Compound, Space group, Functional, Maximum thickness-shear electromechanical coupling coefficient k² [%], "Maximum clamped-film piezoelectric constant e31,f [C m⁻²]", max. energy harvesting FoM [GPa]
Ba3Ga3NbSi2O14, P321, r²SCAN, 5.0, 0.71, 4.6
chalcopyrite CuAlS2, -, r²SCAN, 0.5, 0.14, 0.3